Simulation summary

DFT-HSE06 predicts that interstitial H near the Al2O3/Ge(001) interface (Δz = 3.9 Å into Ge from interface 1 (top (001) face, Ge against Al2O3), 2 Ge bonded in the +1 state, 1 Ge in the -1 state) (remark: one site in one model; a metastable level; this method missed its lab check) has a vertical CTL (+1 → 0) referenced to the Ge VBM of 0.48 eV, an E(q = 0, geometry of q = +1) − E(q = 0, relaxed geometry) of 0.08 eV, a vertical CTL (0 → +1) referenced to the Ge VBM of 0.32 eV, an E(q = +1, geometry of q = 0) − E(q = +1, relaxed geometry) of 0.08 eV and a ΔQ (+1/0) of 1.8 amu^½ Å.